We ran DFT-PBEsol on the (001) surface of C49 HfSi2 in Cmcm (7.3 Å film) and found that its density of states within about 0.2 eV of the Fermi energy is 0.356 states/eV per atom.

We ran PBE+D4 on a two-dimensional crystal of In2Te3 in R-3m, rhombohedral (thickness of 3 layers) and found that its density of states within about 0.2 eV of the Fermi energy is 0.329 states/eV per atom.

We ran DFT (LDA) on MoP2 in Cmc21, orthorhombic and found that its density of states within about 0.2 eV of the Fermi energy is 0.174 states/eV per atom.

We ran optB88-vdW on a (001)-oriented surface of Ta2C in Fd-3m, cubic (t_film = 4.4 Å) and found that its density of states within about 0.2 eV of the Fermi energy is 0.654 states/eV per atom.

We ran SCC-DFTB (tight binding) on 4H-Ag and found that its density of states within about 0.2 eV of the Fermi energy is 0.339 states/eV per atom and its average vF is 11.52 10⁵ m/s.

When a two-dimensional crystal of CdI2-type PtSe2 (thickness of 5 layers) is calculated with PBE+D3(BJ) (remark: doubtful), the density of states within about 0.2 eV of the Fermi energy is 0.198 states/eV per atom.

When a (110)-oriented surface of PdNiGeSi in Pmm2, orthorhombic (t_film = 9.4 Å) is calculated with DFT-PBE, the density of states within about 0.2 eV of the Fermi energy is 0.286 states/eV per atom.

When a (100)-oriented surface of PtAl2 in I4/mcm, tetragonal (t_film = 9.1 Å) is calculated with DFT-r2SCAN (remark: doubtful), the density of states within about 0.2 eV of the Fermi energy is 0.409 states/eV per atom.

When a (11-20)-oriented surface of Co3Ge2 in P-6m2, hexagonal (t_film = 3.9 Å) is calculated with DFT-PBEsol, the density of states within about 0.2 eV of the Fermi energy is 1.211 states/eV per atom, the spin polarization near the Fermi level is -41.33 % and the maximum spin magnetic moment on a single atom is 0.914 Bohr magnetons.

We ran DFT (LDA) on the (10-10) surface of alpha-Ti in P63/mmc (10.1 Å film) and found that its density of states within about 0.2 eV of the Fermi energy is 1.618 states/eV per atom.

When the (100) surface of LaSi in Cmcm (4.6 Å film) is calculated with DFT-r2SCAN (remark: doubtful), the density of states within about 0.2 eV of the Fermi energy is 0.524 states/eV per atom.

We ran BLYP on a (001)-oriented surface of Ru2Al3 in I4/mmm, tetragonal (t_film = 7.1 Å) (remark: doubtful) and found that its density of states within about 0.2 eV of the Fermi energy is 0.231 states/eV per atom.